DFT results

Crystal  Space group  System  Method  Remark  Work function Φ [eV]
AuNiPd2  R-3m, No. 166  (11-20) surface, 5.5 Å thin film  GGA-PBEsol  -  4.97
Ti6CoCu5  Cmm2  (010) surface, 6.5 Å film  GGA-PBEsol  -  4.26
SnAuU  P6_3/mmc, No. 194  (11-20) surface, 5.0 Å thin film  PBEsol+SOC  -  4.08
Fe4Co3PtNi2  P4mm  (110) surface, 4.0 Å film  GGA-PBEsol  -  4.99
MgYRh4Sb2  R-3m  (11-20) surface, 6.7 Å film  GGA-PBEsol  doubtful: this method may have relaxed the cell to another structure than the given one  4.03
B2NP  P-4m2, No. 115  (100) surface, 10.1 Å thin film  GGA-PBEsol  doubtful  4.91
Ni2Co  Immm, No. 71  (001) surface, 11.0 Å thin film  GGA-PBEsol  -  4.73
ZrNbN  P4/nmm  (101) surface, 9.1 Å film  HSE12s  -  3.88
TiZr2HfN2  Amm2, No. 38  (010) surface, 7.6 Å thin film  r²SCAN  -  3.27
Po  Pm-3m  (111) surface, 11.4 Å film  r²SCAN  doubtful  5.25
In2ZnIr  P6_3/mmc, No. 194  (0001) surface, 8.6 Å thin film  GGA-PBEsol  -  3.81
Zr3N2  R3m, No. 160  (11-20) surface, 6.4 Å thin film  r2SCAN+SOC  -  3.31